Simulation summary

Calculations on the reaction C6H15OSi* + H* → C6H16OSi at a full inhibitor layer of butyl(dimethylamino)dimethylsilane (bound by SiMe2(nBu)(NMe2) + H* → SiC6H15* + C2H7N; 2.5 per nm²) on amorphous HfO2 with 6.7 OH per nm² (1.19 nm² cell) with transition-state theory on ωB97M-V//r2SCAN+rVV10 (remark: r2SCAN+rVV10 missed its lab check on layers' densities and losses; one patch of a glass that a learned potential made; other bonds change too) yield an EA (Arrhenius) for volatile product desorption at 250 °C of 1.51 eV and a log10(k_des/s⁻¹) of the gaseous product at 250 °C of 5.7.
With transition-state theory on rev-vdW-DF2//r2SCAN+rVV10, we obtain for the reaction OH* + aniline → NHPh* + H2O on hydroxylated m-ZrO2(-111) with 4.5 bridging OH/nm² (A = 1.33 nm², P = 10 Pa) (remark: not checked against measurements) an EA (Arrhenius) for volatile product desorption at 250 °C of 1.03 eV and a log10(k_des/s⁻¹) of the gaseous product at 250 °C of 6.9.
Calculations on the reaction O-H* + Hf(NMe2)4 → O-Hf(NMe2)3* + HNMe2 (Hf(NMe2)4 = tetrakis(dimethylamido)hafnium) on methyl-terminated amorphous SiO2 with residual OH (2.8 Si-CH3 and 1.4 OH per nm²), a model of SiOCH (A = 1.45 nm², P = 10 Pa) with transition-state theory on ωB97M-V//r2SCAN+rVV10 (remark: not checked against measurements; an upper limit; one patch of a glass that a learned potential made; the slab may have a lower form) yield an EA (Arrhenius) for volatile product desorption at 250 °C of 0.75 eV and a log10(k_des/s⁻¹) of the gaseous product at 250 °C of 10.5.
With transition-state theory on rev-vdW-DF2//r2SCAN+rVV10, we obtain for the reaction Cl* + H2 → H* + HCl on Cu(100), with half a layer of Cl in fourfold hollows (c(2×2)) (1.01 nm² cell, gas at 10 Pa) (remark: not checked against measurements) an EA (Arrhenius) for volatile product desorption at 250 °C of 0.07 eV and a log10(k_des/s⁻¹) of the gaseous product at 250 °C of 12.1.
With transition-state theory on r2SCAN+rVV10, we obtain for the reaction N-H* + Hf(NO3)4 → N-Hf(NO3)3* + HNO3 on amorphous Si3N4 with 4.3 NH2 and 4.3 NH per nm² (1.16 nm² cell, gas at 10 Pa) (remark: not checked against measurements; its edge-sharing tetrahedra may be unusually reactive; one patch of a glass that a learned potential made; the slab has a lower form) an EA (Arrhenius) for volatile product desorption at 250 °C of 0.46 eV, a log10(ν_des / s⁻¹) of the gaseous product at 250 °C of 16.9 and a log10(k_des/s⁻¹) of the gaseous product at 250 °C of 12.5.
Calculations on the reaction O-H* + MoO2Cl2 → O-MoO2Cl* + HCl at a full inhibitor layer of butyltrihydroxysilane (bound by Si(nBu)(OH)3 + OH* → SiC4H11O3* + H2O; 3.6 per nm²), less one molecule per cell, on amorphous Al2O3 surface bearing 7.2 OH groups per nm² (A = 1.11 nm², P = 10 Pa) with transition-state theory on ωB97M-V//r2SCAN+rVV10 (remark: not checked against measurements; one patch of a glass that a learned potential made; the separated products may be too high; the slab has a lower form; with estimated vibrations) yield an EA (Arrhenius) for volatile product desorption at 400 °C of 0.36 eV and a log10(k_des/s⁻¹) of the gaseous product at 400 °C of 12.4.
With transition-state theory on rev-vdW-DF2//r2SCAN+rVV10, we obtain for the reaction [C2H5O]* + MoO2Cl2 → Cl* + [C2H5O]MoO2Cl at a full inhibitor layer of ethanol (bound by EtOH + OH* → C2H5O* + H2O; 4.1 per nm²), less one molecule per cell, on amorphous TiO2 with 4.1 OH per nm² (1.46 nm² cell, gas at 10 Pa) (remark: not checked against measurements; in the adsorbed product the ligand only bridges to the surface; one patch of a glass that a learned potential made; with estimated vibrations) an EA (Arrhenius) for volatile product desorption at 400 °C of 1.15 eV and a log10(k_des/s⁻¹) of the gaseous product at 400 °C of 10.5.
With transition-state theory on rev-vdW-DF2//r2SCAN+rVV10, we obtain for the reaction Ru(EtCp)2 → C14H17Ru* + H* (by C-H scission, and then H2O leaves to the gas; Ru(EtCp)2 = bis(ethylcyclopentadienyl)ruthenium) at a full inhibitor layer of aniline (bound by aniline + OH* → C6H6N* + H2O; 3.6 per nm²), less one molecule per cell, on w-CoO(0001) with a bridging OH density of 5.7 × 10¹⁴ cm⁻² (Co native oxide model) (A = 1.40 nm², P = 10 Pa) (remark: not checked against measurements; other bonds change too; the reference layer relaxed to a lower form; this method nearly closes the oxide's gap; with estimated vibrations) an EA (Arrhenius) for volatile product desorption at 250 °C of 0.93 eV and a log10(k_des/s⁻¹) of the gaseous product at 250 °C of 8.1.
Calculations on the reaction [S]* + Mo(CO)6 → [S]Mo(CO)5* + CO at a full inhibitor layer of benzenethiol (bound by PhSH → C6H5* + S* + ½ H2; 2.0 per nm²) on bare W(110) (1.48 nm² cell, gas at 10 Pa) with transition-state theory on optB88-vdW//r2SCAN+rVV10 (remark: not checked against measurements; with estimated vibrations) yield an EA (Arrhenius) for volatile product desorption at 250 °C of 1.60 eV and a log10(k_des/s⁻¹) of the gaseous product at 250 °C of 2.6.
Calculations on the reaction [C4H3S]* + Ru(tmm)(CO)3 → [C4H3S]Ru(tmm)(CO)2* + CO (Ru(tmm)(CO)3 = tricarbonyl(trimethylenemethane)ruthenium) at a full inhibitor layer of thiophene (bound by thiophene → C4H3S* + ½ H2; 3.9 per nm²), less one molecule per cell, on bare TiN(100) surface (A = 1.78 nm², P = 10 Pa) with transition-state theory on rev-vdW-DF2//r2SCAN+rVV10 (remark: not checked against measurements; other bonds change too; with estimated vibrations) yield an EA (Arrhenius) for volatile product desorption at 250 °C of 0.34 eV and a log10(k_des/s⁻¹) of the gaseous product at 250 °C of 10.7.
With transition-state theory on r2SCAN+rVV10, we obtain for the reaction O-H* + Mo(NtBu)2(NMe2)2 → O-Mo(NtBu)2(NMe2)* + HNMe2 (Mo(NtBu)2(NMe2)2 = bis(tert-butylimido)bis(dimethylamido)molybdenum) on amorphous MoO3 with 4.1 OH per nm² (a model of molybdenum's native oxide) (1.46 nm² cell, gas at 10 Pa) (remark: not checked against measurements; an upper limit; one patch of a glass that a learned potential made) an EA (Arrhenius) for volatile product desorption at 250 °C of 0.67 eV, a log10(ν_des / s⁻¹) of the gaseous product at 250 °C of 17.3 and a log10(k_des/s⁻¹) of the gaseous product at 250 °C of 10.9.
Calculations on the reaction OH* + EtOH → OEt* + H2O (EtOH = ethanol) on Cu2O(100) with 5.6 bridging OH per nm² (a model of copper's native oxide) (1.43 nm² cell, gas at 10 Pa) with transition-state theory on r2SCAN+rVV10 (remark: not checked against measurements) yield an EA (Arrhenius) for volatile product desorption at 250 °C of 0.42 eV, a log10(ν_des / s⁻¹) of the gaseous product at 250 °C of 15.7 and a log10(k_des/s⁻¹) of the gaseous product at 250 °C of 11.7.